First-principles data

transition-state theory on optB88-vdW//r2SCAN+rVV10 predicts that (1,3-cyclohexadiene)(p-cymene)ruthenium adsorbed on Pt (111), bare (1.07 nm² slab cell, gas phase at 10 Pa) (remark: not checked against measurements; crowded by its periodic images; its electronic state is in doubt; the adsorbed molecule has a nearly broken bond) has a log10 of the equilibrium fractional coverage by the intact molecule, ignoring reactions (250 °C) of 0.0.